First-principles data

## Al₇As₃P₂S₃ [Pmc2₁]
r²SCAN+rVV10 results
total magnetic moment per atom: 0.00 Bohr magnetons per atom

## Ti₃Mo₂ [R3̄m]
DFT-r2SCAN results
total magnetic moment per atom: 0.00 Bohr magnetons per atom